DFT results

compound & space group & method & result \\
\hline
Sr3Al2Ge4 & C2/m & r²SCAN & Al 3p orbital occupancy per atom 2.5; centre of gravity of the occupied Al 3p states with respect to the Fermi energy -3.38 eV; Ge 4s orbital occupancy per atom 1.4; centre of gravity of the occupied Ge 4s states with respect to the Fermi energy -9.21 eV; Ge 4p orbital occupancy per atom 3.3; centre of gravity of the occupied Ge 4p states with respect to the Fermi energy -3.16 eV \\
orthorhombic Mg2CuAu5 & Pbam, no. 55 & r²SCAN & V/N 17 Å³ per atom \\
Pd6Au5Ga & Immm & r²SCAN & L* 82; CIE a* 0.00; CIE 1976 b* coordinate 6; metric chroma C*ab 6 \\
Sr2Ir & C2/m & r²SCAN & λ_dip (reflectance) 560 nm; dip reflectance 39 % \\
TlIn5Se8 & C2/m & r2SCAN+rVV10 & Se 4p orbital occupancy per atom 4.5; occupied Se 4p band centre relative to the VBM -2.12 eV \\
monoclinic Ag2CuF6 & P21/c, no. 14 & HSE & largest sphere-integrated Cu moment magnitude 0.82 μ_B; largest sphere-integrated Ag moment magnitude 0.62 μ_B; largest sphere-integrated F moment magnitude 0.16 μ_B \\
orthorhombic Mg2Ir2Si & Immm, no. 71 & r²SCAN & density of states at the Fermi energy including spin-orbit interaction 0.37 per eV per atom; spin-orbit-corrected cohesive energy E_coh 4.78 eV/atom \\
monoclinic C5H4BrClCuN & P21/c, no. 14 & r2SCAN+rVV10 & C 2p orbital occupancy per atom 2.4; occupied C 2p band centre relative to the VBM -6.36 eV; Br 4p orbital occupancy per atom 5.6; occupied Br 4p band centre relative to the VBM -3.67 eV; Cl 3p orbital occupancy per atom 5.0; occupied Cl 3p band centre relative to the VBM -4.96 eV \\
rhombohedral Na3Y3PaSe8 & R-3m, no. 166 & r2SCAN+rVV10 & NN Y–Se separation 2.86 angstrom; NN Pa–Se separation 2.87 angstrom; NN Na–Se separation 3.00 angstrom \\
triclinic Lu5GaS9 & P-1, no. 2 & r²SCAN & elastic tensor component C24 -3.9 GPa; elastic tensor component C25 1.4 GPa; elastic tensor component C26 1.9 GPa; elastic tensor component C34 5.8 GPa; elastic tensor component C35 1.9 GPa; elastic tensor component C36 -1.2 GPa \\
Ba2MgAu4Ga3 & P-4m2 & r²SCAN & electric field gradient Vzz at Ba -2.88 ×10²¹ V/m²; EFG asymmetry (Ba) 0.13; magnitude of e²qQ/h at the Ba site 16.5 MHz; highest nuclear quadrupole resonance frequency of barium 8.25 MHz; electric field gradient Vzz at Mg 1.36 ×10²¹ V/m²; EFG asymmetry (Mg) 0.00 \\
orthorhombic ordered Hf0.5Zr0.5O2 & Cmmm, no. 65 & r2SCAN shifted to the HSE06 gap & direct absorption onset at α = 1 μm⁻¹ 5.95 eV; calculated absorption onset relative to the band gap 0.65 eV; direct absorption onset at α = 10 μm⁻¹ 6.30 eV; direct contribution to the absorption coefficient at 589 nm 0.00 per μm; photovoltaic efficiency limit of a 0.5 μm film from direct optical transitions 0.0 % \\
tetragonal Rb2EuCl4 & I4/mmm, no. 139 & r2SCAN+rVV10 & calculated energy band gap 0.8 eV \\
rhombohedral Mn2ZnC & R-3m, no. 166 & r²SCAN & manganese site moment 2.46 μ_B; zinc site moment -0.09 μ_B; carbon site moment -0.28 μ_B \\
hexagonal SrYPd4In2 & P-6m2, no. 187 & r²SCAN & avg. Bader vol. (Sr) 19.6 Å³; avg. Bader vol. (Y) 15.4 Å³; avg. Bader vol. (Pd) 23.6 Å³; avg. Bader vol. (In) 22.1 Å³ \\
CH4FMgNa3O7P2 & P21/m & r2SCAN+rVV10 & K0 55 GPa \\
Ho7FeI12 & R-3 & r2SCAN+rVV10 & hole effective mass in the ab plane 2.0 m0; hole effective mass along the c axis 1.5 m0 \\
tetragonal Fr2CrF5 & P4/mmm, no. 123 & r2SCAN+U & T_MFA 35 K; TCW -35 K; magnon bandwidth 5.9 meV; maximum magnon velocity 3.6 km/s \\
tetragonal LaCeMn2Sb2O2 & P4mm, no. 99 & r²SCAN & E_VBM − E_VBM(opposite spin) 0.45 eV; spin splitting between the conduction band edges 0.03 eV \\
monoclinic K3LaAc2S6 & C2/m, no. 12 & r2SCAN+rVV10 & K 3p orbital occupancy per atom 6.0; occupied K 3p band centre relative to the VBM -12.31 eV; La 5d orbital occupancy per atom 1.7; La 4f orbital occupancy per atom 0.2; occupied La 4f band centre relative to the VBM -0.44 eV; Ac 6d orbital occupancy per atom 1.8 \\
VSiP & C2/m & r²SCAN & electric field gradient Vzz at P 1.09 ×10²¹ V/m²; EFG asymmetry (P) 0.71 \\
orthorhombic Ti4Fe2As3 & Amm2, no. 38 & r²SCAN & elastic tensor component C11 230 GPa; elastic tensor component C12 105 GPa; elastic tensor component C13 95.7 GPa; elastic tensor component C22 230 GPa; elastic tensor component C23 102 GPa; elastic tensor component C33 275 GPa \\
Sr3Ag4Sn4 & Immm & r²SCAN & absorptive part of the interband relative permittivity at 0.5 eV 41; absorptive part of the interband relative permittivity at 0.75 eV 31; absorptive part of the interband relative permittivity at 1 eV 17; absorptive part of the interband relative permittivity at 1.25 eV 12; absorptive part of the interband relative permittivity at 1.5 eV 8.8; absorptive part of the interband relative permittivity at 2 eV 11 \\
orthorhombic CaY4S6 & Cmcm, no. 63 & r²SCAN & calculated energy band gap 0.0 eV \\